According to HSE, selenium substituting for oxygen (Se(O)) in monoclinic hafnium(IV) oxide (charge +3, spin 1/2, on the O site with 3 Hf at a mean 2.08 Å, about C1 symmetry, nucleus: O with 4 Hf at 2.15 to 2.32 Å, 2.94 Å from the atom with the most spin) (remark: this charge is never the stable one) has a p-projected spin magnetization within the atom's PAW sphere of 0.011 electrons.
At the HSE level, the fluorine-carbon pair (F(O)–C(Al)) in corundum (aluminum(III) oxide) (charge +3, spin 1/2, about C1 symmetry, nucleus: O with 3 Al at 1.80 to 1.85 Å, 2.65 Å from the atom with the most spin) shows a p-projected spin magnetization within the atom's PAW sphere of 0.025 electrons.
At the HSE level, Sc on Zr's site next to Y on Zr's site in monoclinic ZrO2 (P21/c) (charge -1, spin 1/2, about C1 symmetry, nucleus: O with 2 Zr at 2.00 to 2.12 Å and 1 Y at 2.17 Å, 2.9 Å from the atom with the most spin) (remark: this charge is never the stable one) shows a p-projected spin magnetization within the atom's PAW sphere of 0.022 electrons.